Computed values

Compound	Space group	Case	Method	Calculated smallest valence-to-conduction band gap at the same k-point [eV]
tetragonal Al3NAs2	I-4m2	-1.5% uniaxial deformation along [110]	HSE06	0.858
RbInSe	Cmcm	-	r²SCANh	0.593
RbLiCd3O4	Cm	+0.5% uniaxial strain along [010]	GW (G0W0@HSE06)	2.329
tetragonal AgHg2AlTe4	I-42m	at a pressure of 1.5 GPa	GW (G0W0@r²SCAN)	1.046
InBNP	P3m1	at 7.5 GPa	PBEsol0	1.536
monoclinic Cd3Sc3Bi3SeS2	Cm	-	HSE06	0.750
orthorhombic Ag2SnSSe2	Cmc21	-	HLE17	0.605
hexagonal Ca2NI	P63/mmc	ε_biax = +1% in the (10-10) plane	r²SCAN+D3(BJ)-ATM	2.852
Li2SiSe3	Cc	-	HSE06	3.551
tetragonal B2NP	I-42d	ε_biax = -3.6% in the (001) plane	r2SCAN	3.152
full-Heusler TiFe2Ge	-	-	HSE06	1.791
tetragonal ordered AlP0.5As0.5	P-4m2	at a pressure of 2 GPa	HSE06	2.120